Crystal & System & Method & Remark & Most stable charge state over the full E$_F$ range of the a-InGa$_3$Zn$_2$O$_8$ bandgap [e] \\
\hline
In_Al defect near the interface between amorphous Al$_2$O$_3$ and the amorphous InGa$_3$Zn$_2$O$_8$ beneath it & d = 0.9 Å from interface 1 into a-Al$_2$O$_3$, local coordination 6 × O & DFT-HSE06 & one site in one model; shallow levels aren't counted & 0.00 \\